Calculated properties

* SiO2 (amorphous, surface OH: 4.1 nm⁻²), band of the twist of CH2 bonded to C and Si (mixed with the rock of CH3 bonded to C; the lower in wavenumber of 2 such; one mode per cell) at the reacting site after the step O-H* + Si(nPr)Cl3 → O-Si(nPr)Cl2* + HCl, supercell cross-section 1.5 nm²: r2SCAN+rVV10 (remark: one small patch, and a learned potential made the glass; the product may have lower forms) share of the named motion in the band 50 %